First-principles data

crystal & symmetry & theory & result \\
\hline
Ag2Mn3O8 & #12 & r2SCAN+U & C46 -17.0 GPa \\
NiCu5In2 & #123 & r2SCAN & C11 147 GPa; C12 136 GPa; C13 125 GPa; C33 153 GPa; C44 60.7 GPa; C66 74.5 GPa \\
BaZn2V2O8 & #147 & r2SCAN & C11 104 GPa; C12 61.2 GPa; C13 57.5 GPa; C33 92.6 GPa; C44 21.0 GPa; C14 6.2 GPa \\
LaYGa3 & #63 & r2SCAN & C44 57.5 GPa; C55 61.7 GPa; C66 48.2 GPa \\
SrAg2ZrF8 & #47 & r2SCAN & C44 15.7 GPa; C55 28.2 GPa; C66 14.3 GPa \\
Sc5SiS4 & I4/m & r2SCAN & C11 204 GPa; C12 51.7 GPa; C13 33.2 GPa; C33 237 GPa; C44 48.2 GPa; C66 63.0 GPa \\
Hf3CrAl3Ge2 & P-62m & r2SCAN & C11 204 GPa; C12 77.2 GPa; C13 103 GPa; C33 211 GPa; C44 94.6 GPa \\
Zr2Zn & #63 & r2SCAN & C11 130 GPa; C12 81.6 GPa; C13 90.1 GPa; C22 169 GPa; C23 49.2 GPa; C33 158 GPa \\
C16H32O4 & #2 & r2SCAN+rVV10 & C11 16.7 GPa; C12 6.7 GPa; C13 7.0 GPa; C22 27.0 GPa; C23 7.1 GPa; C33 20.3 GPa \\
ZrTiN & #59 & r2SCAN & C11 326 GPa; C12 102 GPa; C13 71.2 GPa; C22 385 GPa; C23 120 GPa; C33 215 GPa \\
Ti3NbFe & #12 & r2SCAN & C11 209 GPa; C12 88.5 GPa; C13 99.5 GPa; C22 191 GPa; C23 90.1 GPa; C33 180 GPa \\
Ba3In2WO9 & Immm & r2SCAN & C44 77.4 GPa; C55 77.6 GPa; C66 74.6 GPa \\
Sr8PdPtAu2 & #10 & r2SCAN & C46 -1.5 GPa \\
CaSc2Pd4Ge4 & #71 & r2SCAN & C44 58.0 GPa; C55 58.0 GPa; C66 70.1 GPa \\
Ba2CaLa & #99 & r2SCAN & C11 21.8 GPa; C12 4.5 GPa; C13 8.6 GPa; C33 16.9 GPa; C44 9.7 GPa; C66 12.1 GPa \\
HfGeS4 & #36 & r2SCAN+rVV10 & C44 16.1 GPa; C55 32.9 GPa; C66 17.8 GPa \\